Calculated properties

Formula; Space group; System; Theory; Remark; Result
A15 niobium-germanium; -; scandium dissolved at low concentration; DFT-r2SCAN; -; "heat of solution of Sc 0.06 eV; heat of solution of Sc at saturation 0.70 eV; change of volume by one atom of Sc 6.2 Å³"
Y₂CuIn₈; P4/mmm, tetragonal; (113) surface; DFT-r2SCAN; -; work function 4.0 eV
CrNi₆Ga; P4/mmm, tetragonal; -; DFT-r2SCAN; -; formation energy -0.1 eV/atom
CuHg₂BSe₄; I4̄, tetragonal; -; DFT-r2SCAN; -; energy of the cheapest swap of two unlike atoms 0.26 eV
Sc₂Cd₃Si; Pmc2₁, orthorhombic; -; DFT-r2SCAN; -; net magnetic moment 0.0 μB/atom
LiNi₂P₂; I4/mmm, tetragonal; (001) surface, NM calculation; DFT-r2SCAN; -; work function 3.6 eV
Mn₃Fe₂; R3̄m, rhombohedral; -; DFT-r2SCAN; -; theoretical band gap 0.0 eV
Fe₂Co₂Al; I4/mmm, tetragonal; (110) surface; DFT-r2SCAN; -; surface energy 2.4 J/m2
Hf₄BN₂; R3̄m, rhombohedral; (0001) surface; RPBE; on (0001), next to Hf; "barrier to splitting adsorbed CO in RPBE 1.00 eV; transition-state energy for splitting CO in RPBE -1.81 eV; energy of CO's fragments side by side in RPBE -5.33 eV"
YIr₂O₆; P3̄1m, trigonal; -; DFT-r2SCAN; -; "density 8.43 g/cm³; energy above competing phases 70 meV/atom; cohesive energy 5.59 eV/atom"
NaBaYF₆; P3, trigonal; -; DFT-r2SCAN; -; net magnetic moment 0.0 μB/atom
Ac₃Cu; Cmcm, orthorhombic; (010) surface; DFT-r2SCAN; -; surface energy 0.6 J/m2
Ru₃Rh₅; Pmm2, orthorhombic; copper dissolved at low concentration; DFT-r2SCAN; -; "heat of solution of Cu 0.19 eV; heat of solution of Cu at saturation 0.19 eV; change of volume by one atom of Cu -1.6 Å³; excess of the heat at saturation over that from the element 0.00 eV"
RhTaO₄; I4₁md, tetragonal; -; DFT-HSE06; -; "theoretical least direct gap 2.76 eV; theoretical band gap with spin-orbit coupling 2.72 eV"
Y₂Se₅O₁₃; P1̄, triclinic; -; DFT-HSE06; -; "theoretical least direct gap 4.46 eV; theoretical band gap with spin-orbit coupling 4.45 eV"
FePt₂; I4₁/amd, tetragonal; -; DFT-r2SCAN; -; "largest atomic moment 3.41 μB; magnetisation 1.08 T; size of the spin polarisation at Fermi level 32 %; lead of parallel spins over the best other order 13 meV per magnetic atom"
La₅Si₃; P6₃/mcm, hexagonal; -; r2SCAN+rVV10; -; formation energy -0.6 eV/atom
Ag₂CdSn₃Se₈; R3̄m, rhombohedral; -; r2SCAN+rVV10; -; formation energy -0.4 eV/atom
Mg₄Ag₃Sn; Im3̄m, cubic; (111) surface; DFT-r2SCAN; -; surface energy 0.8 J/m2
AgAsS; Pnma, orthorhombic; -; DFT-r2SCAN; -; energy of the cheapest swap of two unlike atoms 2.10 eV
LaMgAl₄; P6/mmm, hexagonal; (112̄3) surface; DFT-r2SCAN; -; work function 3.7 eV
Sr2Pb(AsO4)2; R-3m; -; HSE06 with spin-orbit coupling; -; theoretical band gap 4.9 eV
HfTi15S32; R-3m; -; r2SCANh; -; volume 20 Å³/atom
TbFeAl; Amm2, orthorhombic; -; DFT-r2SCAN; -; "density 7.23 g/cm³; energy above competing phases 50 meV/atom; states at Fermi level 0.61 per eV per atom"
Y2Ge2O7; P41212; carriers: electrons; HSE06 with spin-orbit coupling where it matters, at 300 K; -; density-of-states mass of the electrons in HSE06 0.46 mₑ
Bi₇Ta₃O₁₈; P1, triclinic; -; DD-r2SCANH with spin-orbit coupling; -; excess of the least direct gap over the band gap by DD-r2SCANH 0.14 eV
MgSnSb2; I-42d; -; HSEsol; -; formation energy -0.2 eV/atom
Hf₂Sb₃Te; Pnnm, orthorhombic; (110) surface; r2SCAN+rVV10; -; work function 4.5 eV
V4SiC2; Cmcm; -; DFT-PBEsol; -; net magnetic moment 0.0 μB/atom
SrO₃; Aea2, orthorhombic; -; r2SCAN+rVV10; -; "shear modulus 21 GPa; Young's modulus 58 GPa"
CeNi₄Zn; P6̄m2, hexagonal; -; DFT-r2SCAN; the magnetic order is undecided; "largest atomic moment 0.43 μB; magnetisation 0.02 T; size of the spin polarisation at Fermi level 30 %; lead of parallel spins over the best other order 4 meV per magnetic atom"
rock-salt ScN; Fm-3m; (100) surface; PET-MAD, on structures that it relaxed and DFT didn't; on (100), with the saddle 0.69 eV below the gas; barrier to splitting gaseous H2O by a learned potential, which relaxed the structures 0.00 eV